Calculated properties

With r²SCAN, we obtain for orthorhombic perovskite KCaF3 a compression modulus of 53 GPa.

With r2SCAN+U, we obtain for tetragonal YCuO2 [#139] a compression modulus of 82 GPa.

Calculations on rhombohedral NaFe(CO3)(SeO3) [#146] with r2SCAN+U yield a compression modulus of 61 GPa.

With r²SCAN, we obtain for NiAs-type MgTe [#194] a compression modulus of 50 GPa.

Calculations on tetragonal ordered WGe1.5Si0.5 [#115] with r²SCAN yield a compression modulus of 191 GPa.

With r²SCAN, we obtain for Na3Sc8Zr3S16 [R3m] a compression modulus of 65 GPa.

Calculations on orthorhombic Li2MgBr4 [#69] with r2SCAN+rVV10 yield a compression modulus of 27 GPa.

With r2SCAN+rVV10, we obtain for orthorhombic CsCuHfTe3 [#63] a compression modulus of 31 GPa.

Calculations on orthorhombic ZrTcN3 [#63] with r²SCAN yield a compression modulus of 274 GPa.

Calculations on rhombohedral Ni3ZnGa3Sn [#166] with r²SCAN yield a compression modulus of 124 GPa.

With r2SCAN+rVV10, we obtain for rhombohedral MgGeS2 [#166] a compression modulus of 76 GPa.

Calculations on orthorhombic TaNb3Pt4In3Ga [#23] with r2SCAN+rVV10 yield a compression modulus of 175 GPa.

With r²SCAN, we obtain for monoclinic Zr5Ge2 [#15] a compression modulus of 114 GPa.

Calculations on tetragonal ThAgSbO [#129] with r²SCAN yield a compression modulus of 101 GPa.

With r²SCAN, we obtain for PdPtGa [Pnma] a compression modulus of 178 GPa.

With r2SCAN+U+rVV10, we obtain for Co2TeO6 [P-31m] a compression modulus of 82 GPa.

Calculations on Ba2Mg2Zn2B3As4N3 [P321] with r²SCAN yield a compression modulus of 50 GPa.

Calculations on AgReTe4 [P21/c] with r2SCAN+rVV10 yield a compression modulus of 79 GPa.

Calculations on normal spinel MgGa2O4 with r²SCAN yield a compression modulus of 186 GPa. Experimentally, it has a bulk modulus of 192 GPa (spinel, single crystal, 298 K, derived from measured elastic stiffnesses).

Calculations on K2VSbS5 [P21/m] with r2SCAN+rVV10 yield a compression modulus of 16 GPa.

With r²SCAN, we obtain for orthorhombic EuHfS3 [#62] a compression modulus of 78 GPa.

Calculations on cubic Sc7Co12Ni5 [#215] with r²SCAN yield a compression modulus of 145 GPa.

Calculations on cubic ordered CdTe0.75Se0.25 [#215] with r2SCAN+rVV10 yield a compression modulus of 45 GPa.

Calculations on TiNb2B6 [R-3m] with r²SCAN yield a compression modulus of 286 GPa.